| crystal | space group | case | functional | result |
|---|---|---|---|---|
| ScIr2In | P4/mmm, No. 123 | neutral indium vacancy (V_In), 32 atoms/cell | HSE06 | density of states within about 0.4 eV of the Fermi energy 0.291 states/eV per atom |
| Fe2CoGe | F-43m, No. 216 | - | r2SCAN | density of states within about 0.4 eV of the Fermi energy 0.615 states/eV per atom; spin polarisation of the electronic states near the Fermi level -37.17 %; largest on-site spin moment 2.856 μB |
| La2PdCu3As4 | P-4m2, No. 115 | - | r2SCAN | density of states within about 0.4 eV of the Fermi energy 0.307 states/eV per atom |
| Zr3Ti3GeSi2 | P31m, No. 157 | neutral zirconium vacancy (V_Zr), 27 atoms/cell | optB86b-vdW | density of states within about 0.4 eV of the Fermi energy 0.870 states/eV per atom |